First-principles data

CuAu-I ordered InGaAs2 (P-4m2); HSE06 with spin-orbit coupling where it matters, over all directions; electron effective mass 0.05 m₀
CdGeN2 (Pna21); HSE06 with spin-orbit coupling where it matters, over all directions; electron effective mass 0.19 m₀
SrGa2Si2O8 (Pnma), carriers: electrons; HSE06 with spin-orbit coupling where it matters, over all directions; electron effective mass 0.47 m₀
SnGe7Te8 (R3m); HSE06 with spin-orbit coupling where it matters, over all directions; electron effective mass 0.22 m₀
Mg3Se2S (Cc); HSE06 with spin-orbit coupling where it matters, over all directions; electron effective mass 0.23 m₀
CaGa2Sb2O7 (R32); HSE06 with spin-orbit coupling where it matters, over all directions; electron effective mass 0.90 m₀
dilead trioxide (Pb2O3) (P21/c); HSE06 with spin-orbit coupling where it matters, over all directions; electron effective mass 1.25 m₀
Sn5O2(PO4)2 (P-1); HSE06 with spin-orbit coupling where it matters, over all directions; electron effective mass 0.87 m₀
AlGeTe3 (P-31m); HSE06 with spin-orbit coupling where it matters, over all directions; electron effective mass 0.43 m₀
MgZn4Se5 (magnesium zinc selenide) (I-4); HSE06 with spin-orbit coupling where it matters, over all directions; electron effective mass 0.16 m₀
Zn4Se3S (R3m); HSE06 with spin-orbit coupling where it matters, over all directions; electron effective mass 0.16 m₀
Ge5Te4Se (I4/mmm); HSE06 with spin-orbit coupling where it matters, over all directions; electron effective mass 0.14 m₀
Ba6SbP3 (I-42d), carriers: electrons; HSE06 with spin-orbit coupling where it matters, over all directions; electron effective mass 0.53 m₀
GaSiO3 (I41/a), carriers: electrons; HSE06 with spin-orbit coupling where it matters, over all directions; electron effective mass 2.10 m₀
GaPO4 (C2221); HSE06 with spin-orbit coupling where it matters, over all directions; electron effective mass 0.53 m₀
Ca2Sn3O8 (calcium tin oxide) (C2/m); HSE06 with spin-orbit coupling where it matters, over all directions; electron effective mass 0.38 m₀
Zn8TeSe7 (P-4m2), carriers: electrons; HSE06 with spin-orbit coupling where it matters, over all directions; electron effective mass 0.14 m₀
Ge4Te3Se (P2/c); HSE06 with spin-orbit coupling where it matters, over all directions; electron effective mass 0.13 m₀
Be2Sn2SbP3 (C2); HSE06 with spin-orbit coupling where it matters, over all directions; electron effective mass 0.41 m₀